DFT results

Crystal  Space group  System  Theory  Remark  Surface energy per unit area [J/m2]
Cs2AgBiCl6 double perovskite  Fm-3m  (331) surface  r2SCAN+rVV10  perhaps lowered by a distortion  0.31
Ti4Ta2Nb5  P-1  (11-2) surface  r²SCAN  -  2.14
tetragonal Be2MoTa2(100)  P4/mbm, no. 127  -  r²SCAN  -  3.34
SrLaNi8B2  P6/mmm  (10-11) surface, no spin  r²SCAN  -  1.69